Calculated properties

ordered GaSe0.5S0.5, freestanding sheet, two layers, turned 180°, S over a hollow
functional: DFT (LDA)
calculated smallest direct gap: 1.551 eV

S2 Zr1, freestanding sheet, two layers, turned 180°, S over S
functional: hybrid DFT (HSE06)
calculated smallest direct gap: 2.501 eV

Bi2 Se3, freestanding sheet, two layers, parallel, Se over a deeper Se
functional: hybrid DFT (HSE06)
calculated smallest direct gap: 0.950 eV

Bi1 Sb1 Se3, freestanding sheet, two layers, parallel, Se over a deeper Se
functional: HSE06+D3(BJ)
calculated smallest direct gap: 0.743 eV

Bi1 Ge2 Sb1 Se5, freestanding sheet, two layers, parallel, Se over Sb
functional: hybrid DFT (HSE06)
calculated smallest direct gap: 0.757 eV

Bi2 Se1 Te2, freestanding sheet
functional: DFT (LDA)
calculated smallest direct gap: 1.151 eV

Se2 W1, freestanding sheet, two layers, turned 180°, Se over Se
functional: DFT (PBE)
calculated smallest direct gap: 1.644 eV

Se1 Te1 W1, freestanding sheet, two layers, turned 180°, Se over Te
functional: DFT (LDA)
calculated smallest direct gap: 0.719 eV

In1 S1, freestanding sheet
functional: DFT (LDA)
calculated smallest direct gap: 1.781 eV

Cd1 F2, freestanding sheet, two layers, turned 180°, F over Cd
functional: hybrid DFT (HSE06)
calculated smallest direct gap: 5.310 eV

Mo1 Se2, freestanding sheet
functional: DFT (LDA)
calculated smallest direct gap: 1.557 eV

S1 Se1 Zr1, freestanding sheet, two layers, parallel, Se over Se
functional: DFT (r2SCAN)
calculated smallest direct gap: 1.459 eV

Sb2 Se1 Te2, freestanding sheet
functional: HSE06@PBE
calculated smallest direct gap: 1.280 eV

H1 Si3, freestanding sheet
functional: PBE0@PBE
calculated smallest direct gap: 2.783 eV

GaS, sheet
functional: HSEsol
calculated smallest direct gap: 3.647 eV

S2 W1, freestanding sheet, two layers, turned 180°, S over a hollow
functional: LDA (VWN)
calculated smallest direct gap: 1.891 eV

BiSbSeTe2, sheet, two layers, parallel, Te over Te
functional: PBE+D3(BJ)
calculated smallest direct gap: 0.740 eV

Mo1 S2, freestanding sheet, two layers, turned 180°, S over S
functional: hybrid DFT (HSE06)
calculated smallest direct gap: 2.413 eV

CdBr2, sheet, two layers, turned 180°, Br over Br
functional: DFT (LDA)
calculated smallest direct gap: 3.033 eV

Pt1 S1 Se1, freestanding sheet, two layers, turned 180°, Se over Se
functional: hybrid DFT (HSE06)
calculated smallest direct gap: 1.750 eV

ordered InSe0.5S0.5, freestanding sheet
functional: r²SCAN+D4
calculated smallest direct gap: 2.278 eV

Mo1 Se1 Te1, freestanding sheet, two layers, turned 180°, Te over Mo
functional: vdW-DF
calculated smallest direct gap: 0.373 eV

Se2 Ti1, freestanding sheet, two layers, parallel, Se over Ti
functional: hybrid DFT (HSE06)
calculated smallest direct gap: 1.519 eV

Cd1 I2, freestanding sheet, two layers, parallel, I over a deeper I
functional: revPBE+D3(BJ)+SOC
calculated smallest direct gap: 2.399 eV